First-principles data

| Compound | Space group | Theory | Volume [Å³ per atom] |
|---|---|---|---|
| CaMgTe2 | P3m1 | r2SCAN+rVV10 | 33.4 |